DFT results

AM05 run on Mn2CoSn (space group F-43m), +1% biaxial strain in the (111) plane finished: density of states within about 0.2 eV of the Fermi level = 1.272 states/eV per atom, mean Fermi velocity = 2.167 10⁵ m/s
AM05 run on HfZrTaN3 (space group C2/c, monoclinic) finished: calculated band gap = 0.0 eV